## CH2CH(CH)O/Ir(111)
optB88-vdW//rev-vdW-DF2 results
remark: the same calculation in rev-vdW-DF2 missed its lab check
ΔEf (vs. CH4(g), H2O(g), H2(g)): 3.40 eV

## (31-41) twin boundary of hexagonal close-packed Ru
RPBE results
remark: the same calculation in r2SCAN missed its lab check
grain boundary energy: 1.850 J/m2